Ti(CO₃)₂ (titanium(IV) carbonate) (P2₁/c)
functional: r²SCAN+rVV10
density: 2.87 g/cm³
energy above competing phases: 41 meV/atom
cohesive energy: 6.17 eV/atom